Formula & Space group & Functional & Volume per atom [Å³/atom] \\
\hline
PdCoSr$_2$O$_4$ & Pmn2$_1$ & r²SCAN+U & 14.1 \\
Zr2Nb3Sn3 & I4/m & r2SCAN & 20.5 \\
BiCuTiO4 & Pc & r²SCAN+rVV10 & 12.9 \\
Ni$_4$Ti$_2$P$_3$ & P2$_1$/m & r²SCAN+rVV10 & 11.8 \\
perovskite rubidium manganese trifluoride & Pm-3m & r²SCAN+U & 15.3 \\
LaTlTe$_2$ & Fm-3m & r²SCAN+rVV10 & 31.5 \\
lanthanum monofluoride & P321 & r²SCAN+rVV10 & 21.1 \\
YInW2N6 & I-4m2 & r2SCAN & 14.2 \\